Fe3Pd13 (space group Amm2, #38)
functional: r²SCAN
maximum local moment m_max: 3.56 μ_B
magnetisation μ_0M: 0.72 T
abs((N_↑ − N_↓)/(N_↑ + N_↓)) at E_F: 61 %
energy by which FM order is favored over the best competing order: 57 meV per magnetic atom

Bi25FeO39 (space group P1, #1)
functional: r²SCAN+U
remark: the magnetic order is undecided
maximum local moment m_max: 3.76 μ_B
magnetisation μ_0M: 0.05 T
energy by which FM order is favored over the best competing order: 0.0 meV per magnetic atom

Ti2VO4 (space group Fdd2, #43)
functional: r²SCAN+U
maximum local moment m_max: 2.00 μ_B
magnetisation μ_0M: 0.16 T

Ti2CrB6 (space group P6/mmm)
functional: r²SCAN
remark: the magnetic order is undecided
maximum local moment m_max: 2.04 μ_B
magnetisation μ_0M: 0.00 T
abs((N_↑ − N_↓)/(N_↑ + N_↓)) at E_F: 0.00 %
energy by which FM order is favored over the best competing order: -3 meV per magnetic atom